Computed values

Calculations on Rb3CuI2 (Immm) with GGA-PBEsol yield a formation energy of -0.85 eV per atom. With PET-OMAD-S (machine-learned potential), we obtain for orthorhombic SrLuAgSe$_3$ (Cmcm) a formation energy of -1.41 eV per atom. Calculations on trigonal IrCu$_4$Al$_3$ (P3m1) with HSE (remark: doubtful: it includes the strain energy of another functional's geometry) yield a formation energy of -0.12 eV per atom. Calculations on tetragonal CaSnTe$_2$ (P4/mmm) with r²SCAN yield a formation energy of -1.09 eV per atom. With DFT-LDA, we obtain for monoclinic MnCo$_3$Ni (Cm) (remark: doubtful: it includes the strain energy of another functional's geometry) a formation energy of 0.04 eV per atom. Calculations on rhombohedral Sc$_2$ZrN$_2$ (R-3m) with r2SCAN+rVV10 (remark: doubtful: it includes the strain energy of another functional's geometry) yield a formation energy of -1.77 eV per atom. Calculations on In4AlP3Sb2 (Imm2) with HSE yield a formation energy of -0.28 eV per atom. With GGA-PBEsol, we obtain for trigonal ordered Hf$_{0.5}$Ti$_{1.5}$Al (P-3m1) a formation energy of -0.32 eV per atom.